Calculated properties

At the optB88-vdW level, a Pb_Sn center (6-fold site) in Ir2PdSn4 (R-3m, #166) (substitution level 1/16) (remark: doubtful: it includes the strain energy of another functional's geometry) shows a substitution energy of 0.44 eV. According to DFT (PBEsol), a W_Ga center in Heusler Co2MnGa (Fm-3m, #225) (substitution level 1/8) has a substitution energy of 0.90 eV. At the HSE06 hybrid DFT level, a Pb_In center (next to 3 As and 1 Sb) in In3GaAsSb3 (R3m, #160) (substitution level 1/12) shows a substitution energy of 1.05 eV. At the HSE06 hybrid DFT level, an Al_Ge center in Sr2Zn2GeSn (P-6m2, #187) (substitution level 1/4) (remark: doubtful: it includes the strain energy of another functional's geometry) shows a substitution energy of 1.07 eV.